Computed values

| crystal | symmetry | method | result |
|---|---|---|---|
| orthorhombic CaSn$_3$S$_4$ | Cmmm | r2SCAN | formation energy -0.89 eV/atom |
| Rb2Na2SiO4 | Pbca | r2SCAN | mean Bader basin volume (Rb) 25.1 Å³; mean Bader basin volume (Na) 9.1 Å³; mean Bader basin volume (Si) 2.9 Å³; mean Bader basin volume (O) 18.8 Å³ |
| Mn7Fe3 | P21 | r2SCAN | resistivity times mean free path along worst axis 40.5 ×10⁻¹⁶ Ω m²; spin polarisation of current 56 % |
| orthorhombic EuAuIn$_4$ | Cmcm | r2SCAN | magnetic moment 0.00 μB/atom |
| monoclinic Ca$_2$RhSb$_2$ | C2/m | r2SCAN+rVV10 | states at the Fermi level per eV per atom of its element (Ca 3d) 0.29; states at the Fermi level per eV per atom of its element (Rh 4d) 0.68; states at the Fermi level per eV per atom of its element (Sb 5s) 0.025; states at the Fermi level per eV per atom of its element (Sb 5p) 0.36 |
| orthorhombic TiVS$_2$ | Pmma | r2SCAN | field gradient Vzz (Ti) -3.59 ×10²¹ V/m²; field gradient's asymmetry (Ti) 0.83; quadrupole coupling size (Ti) 21.4 MHz; highest NQR line (Ti) 4.25 MHz; field gradient Vzz (V) 1.54 ×10²¹ V/m²; field gradient's asymmetry (V) 0.26 |
| tetragonal ZrCoAl$_5$ | P4/mmm | r2SCAN | unscreened plasma energy of free electrons 4.82 eV; least unscreened plasma energy over polarisations 3.60 eV; lowest plasmon 16.69 eV; sunlight absorbed by an opaque piece 47 %; daylight through a 10 nm film 28 %; width of hyperbolic range 0.00 eV |
| monoclinic C$_4$H$_{10}$CuIN$_2$ | C2/m | r2SCAN+rVV10 | field gradient Vzz (N) -7.79 ×10²¹ V/m²; field gradient's asymmetry (N) 0.16; quadrupole coupling size (N) 3.85 MHz; highest NQR line (N) 3.04 MHz; field gradient Vzz (Cu) 5.31 ×10²¹ V/m²; field gradient's asymmetry (Cu) 0.95 |
| monoclinic CsMo$_2$O$_2$(PO$_4$)(P$_2$O$_7$) | P2/c | HSE06 | sizes of the largest moments within atomic spheres (Mo) 0.42 μB |
| trigonal CsCaYBr$_6$ | P$\bar{3}$1c | r2SCAN+rVV10 | electron mass (in the ab plane) 6.7 m_e; electron mass (along c) 14 m_e |
| Ba2AgAl3Sn4 | P-4m2 | r2SCAN | states at the Fermi level 0.31 per eV per atom |
| orthorhombic La$_5$Ni$_6$Al$_{11}$ | Cmmm | r2SCAN | interband ε2 (0.5 eV) 49; interband ε2 (0.75 eV) 44; interband ε2 (1 eV) 40; interband ε2 (1.25 eV) 40; interband ε2 (1.5 eV) 38; interband ε2 (2 eV) 23 |